Compound, Space group, Case, Theory, Result
C5H4N2O3S2, #2, (001) plane strained biaxially by -2.4%, CAM-B3LYP, calculated minimum direct band gap 6.130 eV
Fe3Co2Ni7, C2, -2% biaxial strain in the (001) plane, DFT (PBEsol), net magnetic moment μ 1.3 μB per atom
InGa4Sb5, Cm, -, MACE-MPA-0 (machine-learned potential), θ_D from elastic constants 222.1 K
MoTe2, -, "sheet, +3.2% biaxial strain in its plane", PET-OMAD-S (machine-learned potential), total energy per atom referenced to zero strain 20.86 meV atom⁻¹; mean in-plane 2D stress (positive = tensile) 2.678 N/m